First-principles data

rev-vdW-DF2 predicts that Al(CH3CH(CH2)CH3)F adsorbed on Al-terminated Al3Ti(110) has a d(Al_ads–Ti_surf), shortest of 2.69 Å, a shortest Al(adsorbate)–Al(surface) bond length of 2.79 Å, a d(F_ads–Al_surf), shortest of 1.88 Å, an intramolecular Al–C bond length of the adsorbed species of 1.98 Å, a C–C bond length in the adsorbate of 1.53 Å and an intramolecular Al–F bond length of the adsorbed species of 1.88 Å.
rev-vdW-DF2 gives adsorbed Al(CH<sub>3</sub>)I on the Al-terminated γ-TiAl(110) surface a d(Al_ads–Ti_surf), shortest of 2.64 Å, a shortest Al(adsorbate)–Al(surface) bond length of 2.85 Å, a d(I_ads–Al_surf), shortest of 2.72 Å, an intramolecular Al–C bond length of the adsorbed species of 1.98 Å, an intramolecular C–H bond length of the adsorbed species of 1.10 Å and an intramolecular Al–I bond length of the adsorbed species of 2.96 Å.